Formula; Case; Theory; Remark; Result
interstitial O near the interface of SiO2 on 4H-SiC(1-100); 0.0 Å into the 4H-SiC from interface 2, bonded to 2 Si at charge +1, bonded to 2 Si at charge -2; HSE; "one site in one model; the defect moves or rebonds away from this site"; "total spin magnetization in charge state +1 1 μB; shortest bond distance from the O atom, to a neighbouring Si, charge state +1 1.618 Å; net atomic charge on the O atom from IAO population analysis, charge state +1 -0.89 e; largest Hirshfeld-projected spin on any one atom, an C atom, charge state +1 0.21 μB"
hydroxylated SnO2(110) surface of rutile carrying 4.7 terminal plus 4.7 bridging OH per nm²; "N atom (in C2H8NOSn; bonded to H, 2 C and Sn; donating an H bond to O) of the adsorbed product of the step (O)2Sn(NMe2)2* + H2O → (O)2Sn(NMe2)(OH)* + HNMe2 (earlier: Sn(NMe2)4 binds at O-H and loses NMe2 as HNMe2, then the grafted group loses NMe2 as HNMe2 to another O-H), adsorbate coverage of 0.78 per nm²"; HSE06 ΔSCF on r2SCAN+rVV10 geometries; "its lab check passed, but had no case like this; one NMe2 had taken a further hydrogen beforehand, which the equation doesn't show; the product may have lower forms"; E_B(N 1s) (adsorbate-free surface E_vac = 0, calibrated to one experimental line) 405.72 eV
amorphous In-Zn oxide (In:Zn = 1:3); "O atom (neighbours Zn at 1.86 Å (which has 3 O), Zn at 1.95 Å (4 O), Zn at 2.02 Å (4 O), Zn at 2.12 Å (5 O); 2.69 Å from the defect) at an O vacancy (charge +2; the missing O was bonded to 1 In and 3 Zn; nearest metals Zn at 2.2 Å, Zn at 2.4 Å, Zn at 2.4 Å, In at 2.6 Å and Zn at 3.1 Å)"; r²SCAN; "not checked against measurements; a learned potential made the glass; without the cell's charged background, about 0.2 eV higher per unit of positive charge; with the core hole its sign may differ"; "initial-state O 1s core-level binding energy shift relative to the O average in the defect-free film 0.10 eV; ΔE_B(O 1s, initial state) with respect to the same site in the defect-free cell 0.61 eV"
heavily doped InSb (F-43m) with 1.56% substitution of Sb by Se ([Se] = 2.3×10²⁰ cm⁻³); neutral dopants in a periodic supercell, undoped r2SCAN+rVV10 lattice parameters; r²SCAN; the same calculation in HSE06 missed its lab check; Δm*_opt/m*_opt due to SOC (rigid-band undoped host, same electron count) 0.0 %